{"compound": "free-standing HfO2 slab (parent phase: monoclinic P21/c, orientation: (110), cation layers: 8)", "system": "exchange of one O for 2 F on both faces, 3 per face per 38 Å² cell", "method": "one-shot HSE06 on r2SCAN+rVV10 orbitals and geometries", "remark": "not checked against measurements; the k-mesh can miss a band edge", "ionization energy averaged over both surfaces [eV]": 10.73, "electron affinity averaged over both surfaces [eV]": 4.71, "computed E_g (counting any surface states) [eV]": 6.03}
{"compound": "unsupported (101) nanosheet comprising 8 cationic layers of orthorhombic Pca21-Hf0.5Zr0.5O2", "system": "1 × (F⁻ adsorbate on the positive side, substitutional F at an O site on the negative side) per 37 Å² cell, Hf and Zr occupying alternate planes, polar along c", "method": "one-shot HSE06 on r2SCAN+rVV10 orbitals and geometries", "remark": "this method missed its lab check; the k-mesh can miss a band edge", "IP (bulk VBM, P⁺ surface) [eV]": 7.77, "IP (bulk VBM, P⁻ surface) [eV]": 8.29}
{"compound": "a free-standing (111) film of 3 cation layers cut from polar orthorhombic (Pca21) ZrO2", "system": "polar axis c, with 4 H2O taken up on each face and 1 × (H⁺ taken off on the positive face and H⁺ added on the negative face) per 46 Å² cell", "method": "r2SCAN+rVV10", "remark": "the same calculation in HSE06 missed its lab check; some molecules are loosely bound and turn easily; sensitive to the arrangement of H; the k-mesh can miss a band edge", "IP (bulk VBM, P⁺ surface) [eV]": 6.12, "IP (bulk VBM, P⁻ surface) [eV]": 5.53}